Calculated properties

We ran r2SCAN+rVV10 on RbTaNb₂O₈ in No. 36 and found that its formation enthalpy is -2.92 eV per atom.
We ran HSE06 on Cs₄Li₃MgSbTe₃ in No. 12 and found that its theoretical bandgap energy is 2.25 eV.
We ran r2SCAN+rVV10 on the α-diarsenic tritelluride (401) surface and found that its surface energy per unit area is 0.23 J m-2.
We ran r2SCAN on Ba₁₆GdSc₁₅O₄₀ in No. 6 and found that its theoretical bandgap energy is 3.12 eV.
When ScMnCo in No. 74 is calculated with r2SCAN, the formation enthalpy is -0.23 eV per atom.
We ran HSE06 on In₂SeS₂ in No. 166 and found that its theoretical bandgap energy is 1.06 eV.
When Ni₃Ru₂Al₆ in No. 139 is calculated with r2SCAN, the density is 6.45 g cm⁻³, the E_compound − E_competing phases is 37 meV atom⁻¹, the E_coh per atom is 5.07 eV per atom and the density of states at the Fermi energy is 0.25 per eV per atom.
When La₃Cu₃Sb₄ in No. 220 is calculated with r2SCAN, the mean atomic volume is 24.1 Å3/atom.
We ran r2SCAN on the Sr₂ThSi₄O₁₂ (100) surface in No. 125 and found that its surface energy per unit area is 1.13 J m-2.
We ran r2SCAN on NaSc6HfTa2C6Cl6 in C2/m and found that its mean atomic volume is 16.3 Å3/atom.
We ran r2SCAN on Cs₂BaSrH₆ in No. 14 and found that its mean atomic volume is 25.1 Å3/atom.
We ran r2SCAN on LaY₃Hf₂Ta₂N₁₀ in No. 38 and found that its net magnetization is 0.00 μB per atom.
We ran r2SCAN+rVV10 on the Nb₃I₇ (101) surface in No. 64 (remark: perhaps lowered by a distortion) and found that its surface energy per unit area is 0.23 J m-2.
When the KNaSnS₃ (210) surface in No. 62 is calculated with r2SCAN, the surface energy per unit area is 0.33 J m-2.
When a Mg-for-Sc substitution (Mg_Sc) in YScS₃ in No. 70 is calculated with r2SCAN, against HSE06's band edges, the deepest defect energy level (above the VBM or below the CBM, whichever is closer) is 0.16 eV and the acceptor transition level of the dopant relative to the valence-band maximum is 0.16 eV.
We ran r2SCAN on Fe₆GaSb₃ in No. 160 and found that its maximum local magnetic moment is 2.66 μ_B, its volume magnetization μ0M is 1.08 T, its absolute value of the spin polarization at EF is 25 % and its energy by which FM order is favored over the best competing order is 7 meV per magnetic atom.